MoCl5 adsorbed on the Mo(110) surface precovered with 8.0 × 10^14 Cl atoms/cm², in-plane cell area 1.12 nm² by optB88-vdW//rev-vdW-DF2 (remark: the same calculation in rev-vdW-DF2 missed its lab check on clean surfaces; the layer rearranges into a higher form than its reference, and a lower one may exist; an adsorbed state may be short-lived) → adsorption energy (negative if bound) -1.20 eV
gas-phase reaction TaF3 → TaF2 + F by ωB97M-V//PBE0-D3(BJ) (remark: may be wrong, to judge by measurements; a ground state's spin is unsure) → bond dissociation enthalpy at 298 K 636.5 kJ/mol, Gibbs energy of reaction at 298 K and 1 bar 593 kJ/mol, Gibbs energy of reaction at 500 K and 1 bar 565 kJ/mol, Gibbs energy of reaction at 700 K and 1 bar 537 kJ/mol
gaseous NiCl2(NH3) by PBE0-D3(BJ) → Ni-Cl distance (centre to ligand) 2.124 Å, Ni-N distance (centre to ligand) 2.024 Å, intrinsic atomic orbital charge on the central Ni 1.15 e, Bader charge on the central Ni 1.09 e
amorphous SiO2 surface with an OH density of 4.1 nm⁻², reaction O-H* + Mo(cht)(CO)3 → O-Mo(CO)3(cht·H)* (Mo(cht)(CO)3 = tricarbonyl(cycloheptatriene)molybdenum) at a full inhibitor layer of (dimethylamino)trimethylsilane (bound by SiMe3(NMe2) + H* → SiC3H9* + C2H7N; 2.8 per nm²), A = 1.45 nm² per cell by rev-vdW-DF2//r2SCAN+rVV10 (remark: not checked against measurements; from a constrained structure, not a true saddle; one patch of a glass that a learned potential made; the slab has a lower form; the true top may be higher) → transition-state energy (relative to the separated reactants) 1.81 eV, activation barrier (from the adsorbed state) 2.34 eV, shift of the transition-state energy by the inhibitor (inhibited less uninhibited surface, each at its best site) 1.76 eV